Simulation summary

formula & space group & system & theory & remark & energy of formation [eV per atom] & expt. \\
\hline
Sc₇Sn₂Te₂ & Imm2 & - & PBEsol & - & -0.8 & - \\
BaPdAgZn & R3m & - & optB86b-vdW & doubtful: it includes the strain energy of another functional's geometry & -0.4 & - \\
Ba₂Rh & P4₂/mnm & - & r2SCAN+SOC & - & -0.2 & - \\
Ge₂Bi₃SbTe₈ & Cm & - & r2SCAN+rVV10 & doubtful: it includes the strain energy of another functional's geometry & -0.2 & - \\
BaSeS & Cmcm & sheet, 1 layer & rVV10 & - & -1.4 & - \\
PbBiO2F & P21/m & - & r2SCAN+rVV10 & - & -1.7 & - \\
Nb₂Mo₃Se₁₀ & Cm & sheet, 1 layer & rVV10 & - & -0.6 & - \\
dipalladium silicide (Pd₂Si) & P4/nmm & - & SevenNet-l3i5 (machine-learned potential) & - & -0.6 & Pd2Si (P-62m): formation enthalpy -240 kJ/mol, or -0.828 eV/atom (298 K) \\
LaYAu₄ & P4/mmm & - & HSE06 & doubtful: it includes the strain energy of another functional's geometry & -0.8 & - \\
Mg₅CdSe₆ & C2/m & - & HSE06 & - & -1.3 & - \\
Pt2S3Se & Cm & - & WC & doubtful: it includes the strain energy of another functional's geometry & -0.4 & - \\
RuIr & P-3m1 & - & PET-OMAD-S (machine-learned potential) & - & 0.0 & - \\
bismuth selenide iodide (BiSeI) & P2₁/m & sheet, 1 layer & PET-OMat-S+D3(BJ) (machine-learned potential) & - & -0.5 & - \\
CdHg3ZnTe5 & Imm2 & - & HSE06 & - & -0.4 & - \\
Ca₆Ir₆Al₂Ga & Immm & - & MS1 & doubtful: it includes the strain energy of another functional's geometry & -0.5 & - \\
NiAs-type IrSn & P6₃/mmc & - & SOGGA & - & -0.2 & - \\